First-principles data

Q: What does GLLB-SC give for lithium niobite (LiNbO2)?
A: The calculated ΔE_g (smallest vertical gap minus band gap, GLLB-SC) is 0.00 eV.

Task: estimate the GLLB-SC result for Nb1 S3 Se1 (P1).
Answer: calculated ΔE_g (smallest vertical gap minus band gap, GLLB-SC) 0.42 eV

Task: estimate the GLLB-SC result for Sr2Cd3O5 (R3m).
Answer: calculated ΔE_g (smallest vertical gap minus band gap, GLLB-SC) 0.03 eV

Task: estimate the GLLB-SC result for Hg3 I2 Te2 (C2).
Answer: calculated ΔE_g (smallest vertical gap minus band gap, GLLB-SC) 0.00 eV